1. atomic O adsorbed on α-quartz SiO2(0001) with 9.7 geminal silanols per nm², coverage 0.70 per nm²: RPA+rSE@PBEsol//r2SCAN+rVV10 (remark: not checked against measurements; at best metastable, as a reacted form is lower in r2SCAN+rVV10; a bond of the surface opens) energy of adsorption, negative when adsorption is favorable -1.02 eV